First-principles data

- Si2AsNO (#4): GGA-PBEsol strong-absorption onset (α = 10 μm⁻¹) 2.836 eV, optical reflectivity at a wavelength of 589 nm 23.91 %, real part of the complex refractive index at 589 nm 2.914, imaginary part of the refractive index at 589 nm 0.000, real part of the complex refractive index at 193 nm 1.904, imaginary part of the refractive index at 193 nm 1.546
- W4Mn (#87), (1 0 0) facet, 3.4 Å thick: HISS magnetization M 0.8 μB per atom
- LaCoC2 (#9): AM05 theoretical occupied-unoccupied gap 0.000 eV
- Ba2PdGa2, film with its surfaces parallel to the (001) planes, slab thickness of about 11 Å, surface indexed in the ordered cell: GGA-PBEsol work function φ 2.5 eV
- SrMgAg (#62): r²SCAN lattice parameter along the a axis 7.761 Å, lattice parameter b 4.772 Å, c 8.996 Å, theoretical density 4.382 g/cm^3, average nearest-neighbor distance 2.997 Å, minimum nearest-neighbour distance 2.852 Å
- YAu2In, film with its surfaces parallel to the (11-20) planes, slab thickness of about 9 Å, indexed in the ordered cell, Au atoms nearest the surface replaced with Cu: HSE theoretical band gap 0.0 eV
- NbIr2Rh (#123), point defect Ir(Nb)^{×}, supercell of 32 atoms: HSE mean density of states in a window of roughly ±0.4 eV centred on EF 0.483 states/eV per atom
- Sc2Sn5Ge (#38): r²SCAN mean density of states in a window of roughly ±0.4 eV centred on EF 0.397 states/eV per atom
- Ti3InN (#12): WC (remark: doubtful: it includes the strain energy of another functional's geometry) formation energy per atom -1.0 eV atom⁻¹
- CaTlSbCl6 (#149), (11-20) facet, 10.5 Å thick: mBEEF VBM depth below vacuum 7.2 eV
- Mg4YPt2 (#136): r²SCAN lattice parameter along the a axis 7.934 Å, c 4.457 Å
- Cd3Zn4Te7 (R3m), neutral Cd vacancy (site 3 of 3), 42-atom cell, from the pure elements: r2SCAN+SOC (remark: doubtful: it includes the strain energy of another functional's geometry) formation enthalpy 2.3 eV